Lu2Cu4O5 in P21/m | DFT-r2SCAN | magnetic moment per atom: 0.00 Bohr magnetons per atom
CaAuTiNbO6 in R3 | DFT-r2SCAN | magnetic moment per atom: 0.00 Bohr magnetons per atom
TiGeSi in Fdd2 | DFT-r2SCAN | calculated density: 5.53 g/cm3 | decomposition energy ΔEd (compound minus competing phases): 97 meV atom⁻¹ | atomisation energy per atom: 4.84 eV per atom | DOS at the Fermi level: 0.36 per eV per atom
(111) ScTi2Ru3 surface in P4/mmm | DFT-PBEsol | work function: 4.06 eV
CsGaSCl2 in Pnma | DFT-HSE06 | magnetic moment per atom: 0.00 Bohr magnetons per atom
Ti2Co2SnSe in P-4m2 | DFT-r2SCAN | volume per atom: 15.7 Å3/atom
LiBa2GaP2S in I-4m2, (107) surface | DFT-r2SCAN (remark: may be polar) | surface formation energy: 0.61 J/m²
Ti2CH2 in P-3m1, (0001) surface | r2SCAN+D4 | surface formation energy: 1.31 J/m²
(111) CaMg4HgSi surface in P4/mmm | DFT-r2SCAN (remark: perhaps lowered by a distortion) | surface formation energy: 0.56 J/m²
Tl3LaIn6Sn6Te18 in R32 | r2SCAN+rVV10 | calculated density: 5.97 g/cm3 | decomposition energy ΔEd (compound minus competing phases): 98 meV atom⁻¹ | atomisation energy per atom: 3.14 eV per atom
ScCm7Mo6O30 in R-3 | r2SCAN+U | calculated density: 7.93 g/cm3 | decomposition energy ΔEd (compound minus competing phases): 127 meV atom⁻¹
Sr3LaBi3 in P213, temperature: 300 | r2SCAN+rVV10 | LTC in the direction of easiest heat flow at 300 K from the phonon Boltzmann equation at the r2SCAN level: 1.15 W m-1 K-1 | direction-averaged phonon thermal conductivity of the isotopically pure crystal at 300 K from the Boltzmann transport equation with r2SCAN: 1.15 W m-1 K-1 | proportion of heat-carrying phonon scattering due to four-phonon interactions in an r2SCAN BTE calculation at 300 K: 6.2 % | mean free path above which phonons carry half of the heat at 300 K (Boltzmann transport, r²SCAN): 22.8 nm | aa component of the lattice thermal conductivity tensor at 300 K (BTE with r2SCAN force constants): 1.15 W m-1 K-1 | κL along b at 300 K (r2SCAN, phonon BTE): 1.15 W m-1 K-1